First-principles data

Q: What does r2SCAN with half a core hole give for an O atom (neighbours Ga at 1.83 Å (which has 4 O), Zn at 1.96 Å (4 O), In at 2.06 Å (5 O)) in a-InGaZnO4 (low density, 5.53 g/cc) (pristine, quenched model 4, 1 eV broadening, energies calibrated against the measured ZnO peak) (remark: not checked against measurements; a learned potential made the glass)?
A: The X-ray absorption cross-section σ at O K-edge peak 1 of 4 is 0.47 Mb, the oxygen K-edge photoabsorption cross section at peak 2 of 4 is 0.99 Mb, the maximum cross-section of the 3rd of 4 peaks in the O K-edge absorption spectrum is 0.84 Mb and the O K-edge XAS peak cross-section (peak 4 of 4) is 0.73 Mb.